DFT results

[r2SCAN] TiAlN₂ (space group I4₁/amd), P trapped at a vacancy of Al, P neighboring 3 N, after a single Ti hop from its own site to one normally held by Al: P Bader charge = 1.95 e, volume of the P atom's Bader basin = 7.7 Å^3